crystal & space group & system & theory & theoretical bandgap energy [eV] & experimental value \\
\hline
K3Ca2Cl7 & I4/mmm & - & revPBE+D3(BJ) & 5.13 & - \\
ZrSnTe4 & - & sheet & revPBE & 0.00 & - \\
ordered Ge0.5Si0.5O2 & P-421m & uniaxially strained by +1.5% along [001] & HSE06@PBE & 4.78 & - \\
TlVC2 & R3m & - & HSEsol & 0.68 & - \\
Pt2Ge & Pnma & - & vdW-DF-cx & 0.00 & - \\
4H-SiC & P63mc & +3% biaxial strain in the (0001) plane & GFN1-xTB (tight binding) & 2.39 & unstrained SiC (4H, P63mc): band gap 3.2 eV (indirect) \\
PbGeSbAs & R3m & - & LDA & 0.00 & - \\
SiSSe & P3m1 & - & PBE+D3(BJ) & 0.59 & - \\